Calculations on the (1 0 0) surface plane of tetragonal Ag2LaSi2 (I4/mmm) (thickness t = 4.3 Å) with SCAN+rVV10 yield an average DOS within approximately ±0.2 eV of the Fermi level of 0.396 states/eV per atom.
Calculations on cubic BaCsH6Ir (F-43m) with HSE06 hybrid DFT yield an E_form of -0.58 eV per atom.
With DFT-LDA, we obtain for O_i (q = 0) in orthorhombic InMg5Zn2 (Fmmm) (simulation box of 32 atoms) an average DOS within approximately ±0.4 eV of the Fermi level of 0.359 states/eV per atom.
With GGA-PBEsol, we obtain for V_Ir (q = 0) (4-fold site) in tetragonal GaIr2SnSr (P4/nmm) (pure-element reservoirs, 30-atom supercell) a defect formation energy of 0.68 eV.
With GGA-PBEsol, we obtain for Sn_Sb in double perovskite Ba2O6SbY (1 out of 4) (remark: doubtful) a total magnetic moment per cell of 0.284 μ_B and a largest on-site spin moment of 0.025 μ_B.
With HSE06 hybrid DFT, we obtain for orthorhombic Ca5MgZn2 (Fmmm) an average DOS within approximately ±0.4 eV of the Fermi level of 0.756 states/eV per atom.
With r2SCAN meta-GGA, we obtain for N_i (q = 0) in tetragonal Ba8Sb5Te (I-4) (simulation box of 28 atoms) an average DOS within approximately ±0.4 eV of the Fermi level of 0.645 states/eV per atom.
With r2SCAN meta-GGA, we obtain for the (1 0 0) surface plane of tetragonal EuGe3Ni (I4mm) (thickness t = 4.3 Å) a vacuum work function of 4.13 eV.
With r²SCAN+D3(BJ)-ATM, we obtain for monoclinic BiIrSb (P21/c) an E_form of -0.28 eV per atom.
Calculations on V_Cs (q = 0) in cubic Cl6Cs2KRh (Fm-3m) (simulation box of 40 atoms) with GGA-PBEsol yield a total magnetic moment per cell of 1 μ_B and a largest on-site spin moment of 0.156 μ_B.
Calculations on the (0 0 1) surface plane of orthorhombic Al8Ir2V (Immm) (thickness t = 5.5 Å) with GGA-PBEsol yield a surface energy γ of 2.15 J m-2.
With PET-OMat-S (machine-learned potential), we obtain for Pt_Co in tetragonal CoCu4Ni3 (P-4m2) (1 out of 4) a substitutional energy of -0.65 eV.
Calculations on hexagonal Al3MnSc3Si2 (P-62m) with SevenNet-0 (machine-learned potential) (remark: not the ground state) yield a bulk modulus B_0 of 104 GPa.
With PBEsol+D3(BJ), we obtain for Cu_Zn (site 2 of 3) in orthorhombic Mg2O7Zn5 (Immm) (10% Cu-doped) a total magnetic moment per cell of 0.997 μ_B and a largest on-site spin moment of 0.561 μ_B.
Calculations on CoCuAl (P21/m) with r2SCAN meta-GGA yield a cell length a of 3.930 Å, a unit-cell parameter b of 3.070 Å, a unit-cell parameter c of 6.332 Å, a ρ_calc of 6.764 g/cm³, an average distance from each atom to its closest neighbor of 2.460 Å and a cell angle beta (conventional cell) of 106.1 deg.
With HSE06+D3(BJ), we obtain for Hf_i (q = 0) in trigonal Hf2Se10TaZr2 (P-3m1) (pure-element reservoirs, 45-atom supercell) (remark: doubtful: it includes the strain energy of another functional's geometry) a defect formation energy of -0.74 eV.